First-principles data

Task: estimate the DFT (PBEsol) result for Al(Si) (site 3 of 4) in PdPt₃Si₄ (Pm) (1-in-16 replacement).
Answer: lattice parameter a 5.552 Å, b-axis lattice constant 3.586 Å, lattice constant c 5.957 Å, average nearest-neighbor distance at the 8-coordinate dopant site 2.625 Å and relative variation of the volume per atom 0.176 %